First-principles data

HSE06 on r2SCAN geometries run on amorphous InGaZnO4 (cooled at 3 K/ps), Ga atom (bonded to 4 O; to 5 O without the defect; 2.31 Å from the defect) at interstitial H (charge -1; as a hydroxyl; nearest metals Ga at 2.3 Å, Zn at 2.5 Å, Zn at 2.6 Å, In at 3.0 Å and Zn at 3.1 Å) (remark: such values missed their lab check; a learned potential made the glass; it may ionize in a larger cell; metals trap two of the electrons, and in HSE06 such forms are almost never as stable as charge +1) finished: ⁷¹Ga quadrupole coupling constant (C_Q) = 4.4 MHz